{"compound": "gas-phase ion-pair formation e⁻ + PhCF3 → C7H5F2⁺ (SMILES F[C](F)c1ccccc1) + F⁻ + e⁻", "system": "parent molecule: trifluoromethylbenzene", "method": "r²SCAN-D4//ωB97X-D3(BJ)", "remark": "not checked against measurements", "thermochemical threshold energy at 0 K [eV]": 8.53}